Calculated properties

CdZnS2 [P3m1] was studied in PBE0@PBE, where its calculated smallest valence-to-conduction band gap at the same k-point equals 3.201 eV.
Within AM05, dhcp Co [P6₃/mmc, no. 194] is found to have a magnetization M of 1.57 μB per atom. In the lab, Co (phase not stated) shows a saturation moment per atom of 1.71 μB (bulk crystalline).
A nanosheet of VAsBr [P3m1, no. 156] (layer number N = 1) was studied in LDA, where its DOS within ~0.2 eV of EF equals 0.979 states/eV per atom, its spin polarisation near the Fermi level equals 81.61 % and its maximum site-projected spin moment equals 1.043 μB.
The neutral arsenic vacancy (next to 1 As and 4 Br) in a sheet of As₄P₃Br₃ (30-atom supercell, referenced to the pure elements) was studied in PBE (remark: doubtful), where its E_f equals 1.08 eV.